compound & theory & remark & result \\
\hline
N_O defect in a-In-Ga-Zn-O with a cation ratio of In:Ga:Zn = 4:1:1 & r2SCAN meta-GGA & a learned potential made the glass; not checked against measurements, and a related check on crystals missed; only 7 of 14 sites gave a value; the sites that gave a value needn't be typical & standard deviation across sites of the reaction energy ΔE for V_O (q = 0) + ½N2 → filled vacancy (q = -1) at EF = E_CBM 0.38 eV \\
substitutional chlorine impurity (Cl_O) in an amorphous oxide of In and Ga in the atomic ratio 3:1 & HSE06 hybrid DFT & a learned potential made the glass; not checked against measurements; the sites that gave a value needn't be typical & standard deviation across sites of the reaction energy ΔE for V_O (q = 0) + ½Cl2 → filled vacancy (q = +1) at EF = E_CBM 0.33 eV \\
substitutional nitrogen impurity (N_O) in an amorphous oxide of In and Ga in the atomic ratio 1:2 & HSE06 (relaxed in HSE06) & a learned potential made the glass; not checked against measurements, and a related check on crystals missed & standard deviation across sites of the reaction energy ΔE for V_O (q = 0) + ½N2 → filled vacancy (q = -1) at EF = E_CBM 0.71 eV; standard deviation across sites of the reaction energy ΔE for V_O (q = +2) + ½N2 → filled vacancy (q = -1) at EF = E_CBM 0.89 eV \\
F_O defect in a-In-Ga-Zn-O with a cation ratio of In:Ga:Zn = 3:1:2 & r2SCAN meta-GGA & a learned potential made the glass; not checked against measurements; the sites that gave a value needn't be typical & standard deviation across sites of the reaction energy ΔE for V_O (q = 0) + ½F2 → filled vacancy (q = +1) at EF = E_CBM 0.50 eV; standard deviation across sites of the reaction energy ΔE for V_O (q = +2) + ½F2 → filled vacancy (q = +1) at EF = E_CBM 0.47 eV \\
amorphous InGaZnO4 with one O atom replaced by N & r2SCAN meta-GGA & a learned potential made the glass; not checked against measurements, and a related check on crystals missed & standard deviation across sites of the reaction energy ΔE for V_O (q = 0) + ½N2 → filled vacancy (q = -1) at EF = E_CBM 0.41 eV; standard deviation across sites of the reaction energy ΔE for V_O (q = +2) + ½N2 → filled vacancy (q = -1) at EF = E_CBM 0.65 eV \\
F on O's site in amorphous In-Zn oxide (In:Zn = 1:1) & DD-PBE0 & a learned potential made the glass; not checked against measurements & standard deviation across sites of the reaction energy ΔE for V_O (q = +2) + ½F2 → filled vacancy (q = +1) at EF = E_CBM 0.33 eV \\
substitutional fluorine impurity (F_O) in an amorphous oxide of In and Zn in the atomic ratio 1:2 & r2SCAN meta-GGA & a learned potential made the glass; not checked against measurements; the sites that gave a value needn't be typical & standard deviation across sites of the reaction energy ΔE for V_O (q = 0) + ½F2 → filled vacancy (q = +1) at EF = E_CBM 0.40 eV \\
N_O defect in a-In-Ga-Zn-O with a cation ratio of In:Ga:Zn = 2:1:3 & HSE06 (relaxed in HSE06) & a learned potential made the glass; not checked against measurements, and a related check on crystals missed; the sites that gave a value needn't be typical & standard deviation across sites of the reaction energy ΔE for V_O (q = 0) + ½N2 → filled vacancy (q = -1) at EF = E_CBM 0.45 eV; standard deviation across sites of the reaction energy ΔE for V_O (q = +2) + ½N2 → filled vacancy (q = -1) at EF = E_CBM 0.69 eV \\